compound  symmetry  functional  result
LiMg(SO4)F  P-1  r2SCAN  nearest neighbours (S–O) 1.47 Å; nearest neighbours (Li–F) 1.84 Å; nearest neighbours (Mg–F) 1.93 Å
RbCuSe₂O₈  C2/m  r2SCAN  electrons per atom (filled shells, Rb 4p) 6.0; band centre from the valence band top (filled shells, Rb 4p) -7.61 eV; electrons per atom (filled shells, Cu 3d) 9.0; band centre from the valence band top (filled shells, Cu 3d) -2.71 eV; electrons per atom (filled shells, Se 4p) 1.4; band centre from the valence band top (filled shells, Se 4p) -5.31 eV
W₂CuBiO₈  P-1  r2SCAN  distance to the next valence band 0.52 eV
EuH₂  P6₃/mmc  r2SCAN  permittivity at 633 nm (ε1) 1.8; permittivity at 633 nm (ε2) 4.1